{"formula": "NbW3Mo3", "sg": "R3m", "case": "neutral Mo vacancy (next to 3 Mo, 3 Nb and 2 W), 28-atom cell, from the pure elements", "xc": "SevenNet-0 (machine-learned potential)", "E_f [eV]": 2.3}